DFT results

We ran DFT (PBEsol) on ZrO<sub>2</sub> in the tetragonal P42/nmc structure with Ba replacing 3.12% of the cations, charge-balanced by vacancies on 1.56% of the O sites (coherent with the (111) plane of the polar phase at 0% biaxial strain, in its own most stable orientation, one SQS supercell (Zr<sub>31</sub>BaO<sub>63</sub>)) (remark: the same calculation in r2SCAN+rVV10 missed its lab check; linear only in small fields) and found that its mean static permittivity (at fixed strain) is 64.1, its static permittivity normal to the film (at fixed strain, with its fourfold axis at about 55° to the film's normal) is 53.1, its lowest principal static permittivity (at fixed strain) is 23.3, its middle principal static permittivity (at fixed strain) is 68.5 and its highest principal static permittivity (at fixed strain) is 100.4.